Simulation summary

| crystal | symmetry | system | functional | remark | result |
|---|---|---|---|---|---|
| cubic AlSb | F-43m | shifted antiphase boundary (APB) on the (110) plane, after sliding sideways from the ideal structure, repeated every 31 Å | HSE06 on r2SCAN geometries | not checked against measurements | computed band gap narrowing 0.309 eV; valence band edge relative to the perfect crystal's 0.197 eV; conduction band edge relative to the perfect crystal's -0.112 eV; computed band gap without the fault 1.768 eV |
| hexagonal AsGa | P63mc | cubic stacking inclusion, four layers thick, on (0001), both faces together, repeated every 59 Å | HSE06 on r2SCAN geometries | not checked against measurements; a shift away from the gap comes only from the repetition | computed band gap narrowing 0.007 eV; valence band edge relative to the perfect crystal's -0.012 eV; conduction band edge relative to the perfect crystal's -0.019 eV |
| hexagonal AlN | P63mc | (10-10) inversion domain boundary with the IDB* structure, under 2% tensile biaxial strain in the plane, repeated every 30 Å | HSE06 on r2SCAN geometries | not checked against measurements | computed band gap narrowing 0.084 eV; valence band edge relative to the perfect crystal's 0.078 eV; conduction band edge relative to the perfect crystal's -0.005 eV; computed band gap without the fault 5.384 eV |
| cubic CdSe | F-43m | four-layer ABAB-stacked (hexagonal) inclusion on (111), both faces together, repeated every 57 Å | r2SCAN meta-GGA | not checked against measurements; a shift away from the gap comes only from the repetition | computed band gap narrowing 0.000 eV; valence band edge relative to the perfect crystal's 0.013 eV; conduction band edge relative to the perfect crystal's 0.013 eV |
| BAs | F-43m | coherent twin boundary on (111), a rotation twin, under 2% tensile biaxial strain in the plane, repeated every 36 Å | TASK on r2SCAN geometries | not checked against measurements; a shift away from the gap comes only from the repetition | computed band gap narrowing -0.037 eV; valence band edge relative to the perfect crystal's -0.010 eV; conduction band edge relative to the perfect crystal's 0.027 eV |
| cubic C | Fd-3m | CTB on (111), repeated every 35 Å | HSE06 on r2SCAN geometries | not checked against measurements; a shift away from the gap comes only from the repetition | computed band gap narrowing -0.032 eV; valence band edge relative to the perfect crystal's 0.019 eV; conduction band edge relative to the perfect crystal's 0.051 eV |
| cubic AsIn | F-43m | CTB on (111), a rotation twin, under 3% compressive strain along the plane's normal, counting the work against that constant stress, repeated every 34 Å | TASK on r2SCAN geometries | not checked against measurements; a shift away from the gap comes only from the repetition | computed band gap narrowing -0.014 eV; valence band edge relative to the perfect crystal's -0.003 eV; conduction band edge relative to the perfect crystal's 0.011 eV |
| cubic TeZn | F-43m | CTB on (111), a rotation twin, under 2% tensile biaxial strain in the plane, repeated every 35 Å | TASK on r2SCAN geometries | not checked against measurements; a shift away from the gap comes only from the repetition | computed band gap narrowing -0.013 eV; valence band edge relative to the perfect crystal's -0.005 eV; conduction band edge relative to the perfect crystal's 0.007 eV |
| InP | P63mc | inversion domain boundary of the type IDB* on (10-10), repeated every 29 Å | r2SCAN meta-GGA | not checked against measurements; a shift away from the gap comes only from the repetition | computed band gap narrowing -0.030 eV; valence band edge relative to the perfect crystal's -0.008 eV; conduction band edge relative to the perfect crystal's 0.022 eV |
| hexagonal BeO | P63mc | I1 stacking fault on (0001), under 3% compressive strain along the plane's normal, counting the work against that constant stress, repeated every 49 Å | TASK on r2SCAN geometries | not checked against measurements | computed band gap narrowing 0.043 eV; valence band edge relative to the perfect crystal's 0.013 eV; conduction band edge relative to the perfect crystal's -0.030 eV |
| hexagonal CSi | P63mc | cubic stacking inclusion, four layers thick, on (0001), both faces together, repeated every 55 Å | HSE06 on r2SCAN geometries | not checked against measurements | computed band gap narrowing 0.774 eV; valence band edge relative to the perfect crystal's 0.104 eV; conduction band edge relative to the perfect crystal's -0.670 eV; computed band gap without the fault 3.160 eV |
| cubic BeSe | F-43m | shifted antiphase boundary (APB) on the (110) plane, after sliding sideways from the ideal structure, repeated every 30 Å | TASK on r2SCAN geometries | not checked against measurements; a shift away from the gap comes only from the repetition | computed band gap narrowing 0.090 eV; valence band edge relative to the perfect crystal's 0.091 eV; conduction band edge relative to the perfect crystal's 0.002 eV |
| cubic GaP | F-43m | (110) antiphase boundary, after sliding sideways from the ideal structure, under 3% compressive strain along the plane's normal, counting the work against that constant stress, repeated every 28 Å | r2SCAN meta-GGA | not checked against measurements | computed band gap narrowing 0.443 eV; valence band edge relative to the perfect crystal's 0.338 eV; conduction band edge relative to the perfect crystal's -0.105 eV |
| cubic AlP | F-43m | three-layer twin on (111), both faces together, repeated every 57 Å | r2SCAN meta-GGA | not checked against measurements; a shift away from the gap comes only from the repetition | computed band gap narrowing -0.017 eV; valence band edge relative to the perfect crystal's 0.018 eV; conduction band edge relative to the perfect crystal's 0.036 eV |
| CdS | P63mc | I1 stacking fault on (0001), under 3% tensile strain along the plane's normal, counting the work against that constant stress, repeated every 52 Å | HSE06 on r2SCAN geometries | not checked against measurements | computed band gap narrowing 0.006 eV; valence band edge relative to the perfect crystal's 0.002 eV; conduction band edge relative to the perfect crystal's -0.005 eV; computed band gap without the fault 2.052 eV |
| BN | P63mc | inversion domain boundary of the type IDB* on (11-20), repeated every 30 Å | TASK on r2SCAN geometries | not checked against measurements; a shift away from the gap comes only from the repetition | computed band gap narrowing 0.023 eV; valence band edge relative to the perfect crystal's -0.009 eV; conduction band edge relative to the perfect crystal's -0.032 eV |